HSE06 run on Ca4NiO6 (R-3c, rhombohedral), cobalt replacing nickel, sublattice concentration 1/4 finished: computed gap between the highest occupied and lowest unoccupied levels = 2.722 eV, net μ_spin per cell = 1 μ_B, largest local spin magnetic moment μ_spin = 1.080 μ_B
r²SCAN+D3(BJ) run on Nb2Sn3S7Se3 (Cm), sheet, 1 layer finished: E_f = -0.66 eV per atom